First-principles data

| crystal | space group | functional | remark | net magnetic moment [μB/atom] |
|---|---|---|---|---|
| Ag2SiTe4Zn | I-4, No. 82 | r²SCAN | - | 0.00 |
| O32VZr15 | P1, No. 1 | r²SCAN | the magnetic order is undecided | 0.02 |
| AsPdZr | Pmmn, No. 59 | r²SCAN | - | 0.00 |
| BiKTe2 | R-3m, No. 166 | r2SCAN+rVV10 | - | 0.00 |
| HfTe5 | Cmcm | r2SCAN+D4 | - | 0.00 |
| GeNb | P213, No. 198 | r²SCAN | - | 0.00 |
| O4SeSiTb2 | Pbcm, No. 57 | r²SCAN | 4f moments left out | 0.00 |
| perovskite F3MgNa | Pnma, No. 62 | r²SCAN | - | 0.00 |
| AgHg5Pd6 | P2/m, No. 10 | r²SCAN | - | 0.00 |
| CaRuO4 | Pbcn | r²SCAN | - | 0.00 |
| CrVO4-type FeO4V | - | r²SCAN | - | 0.00 |
| Ni9Sr2Zn | Cmmm, No. 65 | r²SCAN | - | 0.32 |
| Cu12O16P3Pd | Cm, No. 8 | r²SCAN | the magnetic order is undecided | 0.08 |
| AsGaSZn | Pca21, No. 29 | HSE06+D3 | - | 0.00 |
| CoMgNi | Amm2, No. 38 | r²SCAN | - | 0.68 |
| defect chalcopyrite HgGa2Te4 | I-4 | r2SCAN+rVV10 | - | 0.00 |
| Al5HoNi2 | Immm, No. 71 | r²SCAN | 4f moments left out | 0.00 |
| HfO4Si | I41/amd, No. 141 | r2SCAN0 | - | 0.00 |
| Sr4MgFe3O12 | Im-3m | r²SCAN | - | 0.51 |
| Si10TaV2W2 | I4/mmm, No. 139 | r²SCAN | - | 0.00 |
| N4ScTa3 | Pm-3m, No. 221 | r²SCAN | - | 0.00 |
| Cu(NH3)2(C2N3)2 | P21/c, No. 14 | rev-vdW-DF2 | the magnetic order is undecided | 0.00 |
| GaNb3Si | Cmmm, No. 65 | r²SCAN | - | 0.00 |
| Cd8HfP32Si16Zn7 | I-4, No. 82 | r²SCAN | - | 0.03 |